First-principles data

[HSE06] an N vacancy near the interface of Si3N4 on Si(001), 0.5 Å into the Si from interface 2, at a site bonded to 3 Si, Fermi level at the VBM of Si, against N2 molecules (remark: one site in one model; probably a metastable form; not checked against measurements): formation energy (charge 0) = 3.80 eV
[RPBE//rev-vdW-DF2] EtCp adsorbed on Ir(211) (remark: the same calculation in rev-vdW-DF2 missed its lab check): formation energy (against CH4(g) and H2(g)) = 6.50 eV
[HSE06] N on O's site in amorphous In-Ga-Zn oxide (In:Ga:Zn = 5:1:6), at an O site originally bonded to Ga at 1.82 Å, Zn at 1.85 Å, In at 2.06 Å, Fermi level at the conduction band minimum, against ½N2 and ½O2 (remark: a learned potential made the glass; not checked against measurements, and a related check on crystals missed; a single hole may be bound too weakly; one site in one model): formation energy (charge 0) = 4.47 eV
[rev-vdW-DF2] TaCp(CO)3 adsorbed on Al-terminated Al3Ta(110) (remark: this method missed its lab check): formation energy (against Ta(s), CH4(g), H2O(g) and H2(g)) = 9.23 eV